Simulation summary

## Mn2Ni5Ge in Pbam
r²SCAN results
net moment: 1.28 μB per atom

## Bi2FeO6 in P42/mnm
r²SCAN results
net moment: 0.00 μB per atom

## MgIn2N2 in R-3m
r²SCAN results
net moment: 0.00 μB per atom

## UNiIr2 in P4/mmm
r²SCAN results
net moment: 0.09 μB per atom

## LiGeBO4 in I-4
r²SCAN results
net moment: 0.00 μB per atom

## Sr3MgZn3 in Imm2
r²SCAN results
net moment: 0.00 μB per atom

## La3Bi2Te in Immm
r²SCAN results
net moment: 0.00 μB per atom

## Be2Ge2AsP3 in C2
HSE06 results
net moment: 0.00 μB per atom

## Y3Te2S in P-3m1
r2SCAN+rVV10 results
net moment: 0.00 μB per atom

## Zn3AlRhO6 in R3m
r²SCAN results
net moment: 0.00 μB per atom

## LiTbSb2 in P4/nmm
r²SCAN results
remark: 4f moments left out
net moment: 0.00 μB per atom

## Ni2CuB in C2/m
r²SCAN results
net moment: 0.00 μB per atom

## Sc2Cu2In in P4/mbm
r²SCAN results
net moment: 0.00 μB per atom

## ScCu4In in F-43m
r²SCAN results
net moment: 0.00 μB per atom

## La2Si3O9 in P63/m
r²SCAN results
net moment: 0.00 μB per atom

## ErUPt6 in P4/mmm
r2SCAN+rVV10 results
remark: 4f moments left out; the magnetic order is undecided
net moment: 0.00 μB per atom

## MgGa3 in Pm-3m
r²SCAN results
net moment: 0.00 μB per atom

## Li3Ni5O10 in P1
r2SCANh results
net moment: 0.00 μB per atom

## BiSiTe3 in P-31m
r2SCAN+rVV10 results
net moment: 0.00 μB per atom

## Cu2MnTe3 in P21/m
r²SCAN results
net moment: 0.58 μB per atom

## Ti4VGe3 in P6322
r²SCAN results
net moment: 0.00 μB per atom

## melilite-type La2Be2GeO7
r²SCAN results
net moment: 0.00 μB per atom

## Zr2BC in Cmcm
r²SCAN results
net moment: 0.00 μB per atom

## La2Al3Sn in P6/mmm
r²SCAN results
net moment: 0.00 μB per atom

## W2Si in P-31m
r²SCAN results
net moment: 0.00 μB per atom

## La3Au2N in Cmcm
PBEsol results
net moment: 0.00 μB per atom

## LuPt5 in Cmmm
r²SCAN results
net moment: 0.00 μB per atom

## RbGeH in P21/m
r²SCAN results
net moment: 0.00 μB per atom

## BaCdS2 in Pnma
r2SCAN+rVV10 results
net moment: 0.00 μB per atom

## MgNi3P2 in C2/m
r²SCAN results
net moment: 0.00 μB per atom

## YHf2Ru3 in P-3m1
r²SCAN results
net moment: 0.00 μB per atom

## V6MoMn in P4/mmm
r²SCAN results
net moment: 0.00 μB per atom